First-principles data

Compound & Symmetry & System & Method & Remark & Work function [eV] \\
\hline
hexagonal Cu3Pt(0001) surface & P63/mmc & 4.2 Å film & r2SCAN & - & 5.09 \\
ZrPd2Zn2 & P4/mbm & (100) surface, 11.0 Å film & BEEF-vdW & - & 4.64 \\
SrIrRh2Ga4 & R-3m & (10-10) surface, 4.8 Å film & HSE06 & doubtful: the cells may differ in a second way, such as a distortion that only some of them made, so their differences needn't come from the stated change & 3.98 \\
monoclinic CuMn4O8(100) surface & C2/m & 3.8 Å film & r2SCAN & - & 5.69 \\
tetragonal Nb2Ti3C2N3(001) surface & I4/mmm & 10.8 Å film & r2SCAN & doubtful & 3.90 \\
tetragonal GaMn4Hf5(110) surface & P4/mmm & 8.9 Å film & BLYP & doubtful: the cells may differ in a second way, such as a distortion that only some of them made, so their differences needn't come from the stated change & 3.32 \\
tetragonal Al5CoMn4(110) surface & P4/mmm & 7.8 Å film & r2SCAN & - & 4.63 \\
Sc2RuBi & P4/mmm & (110) surface, 9.2 Å film & r2SCAN+SOC & - & 4.00 \\
Nb2FeS6 & - & neutral sulfur-site vacancy (site 1 of 3) in a sheet, 27-atom cell & r2SCAN & doubtful & 5.42 \\
FeMn2Ge & - & (110) film, about 8 Å thick, with V for the outermost Mn & PBEsol & - & 4.62 \\
tetragonal AuIr2Si2(101) surface & I4/mmm & 6.9 Å film & HSE06 & - & 4.47 \\
monoclinic Mo6W3Nb(100) surface & P21/m & 14.9 Å film & HSEsol & - & 3.50 \\
tetragonal Co2SrN2(100) surface & I4/mcm & 12.0 Å film & SCAN+rVV10 & - & 3.36 \\
tetragonal Ag3Te(100) surface & I4/mmm & 6.4 Å film & EV93 & - & 4.00 \\
cubic PtSnGe(110) surface & F-43m & 11.0 Å film & WC & - & 4.61 \\
ScZrZn2 & Cmcm & (010) surface, 4.7 Å film & r2SCAN+D3(BJ)-ATM & - & 3.46 \\